SrAu3Ge [P4/nmm]
functional: r2SCAN
electron-phonon resistivity at 300 K: 59 μΩ·cm